Calculated properties

Crystal & Symmetry & System & Theory & Outer atoms move out from slab middle (Be) [Å] & Outer atoms move out from slab middle (O) [Å] \\
\hline
beryllium oxide BeO & P6_3/m & (0001) face, top layer BeO, then BeO & r²SCAN & -0.17 & -0.01 \\